DFT results

Compound, Space group, Case, Theory, Remark, C 1s XPS chemical shift vs. C on the Si site (q = 0) [eV]
quartz (silicon(IV) oxide), P3_221, "defect pair of a C-for-O substitution and a Ge-for-Si substitution (CO–GeSi), charge -2, atom: C with 2 Si at 1.75 to 1.79 Å and 1 Ge at 1.81 Å, part of the defect", PBEsol ΔSCF on r2SCAN geometries, such values missed their lab check, -11.30